PBE predicts that hexagonal Ag1 As1 Ba1(10-12) (space group P63/mmc) has a work function of 3.14 eV.

r²SCAN+rVV10 predicts that orthorhombic Bi1 Pd1 Sr1(101) (space group Pnma) has a work function of 2.80 eV.

PBE gives monoclinic Au4 Ba1 Ca3(010) (space group P2/c) a work function of 2.25 eV.

r²SCAN+rVV10 predicts that tetragonal Cs1 Pb2 Pt5 Ti1(001) (space group P4/mmm) has a work function of 1.59 eV.